Compound; Symmetry; Theory; Largest atomic moment [μB]; Magnetisation [T]; Size of the spin polarisation at Fermi level [%]; Lead of parallel spins over the best other order [meV per magnetic atom]
EuAgCl4; I41/a, tetragonal; r2SCAN+rVV10; 6.34; 0.47; 92; 6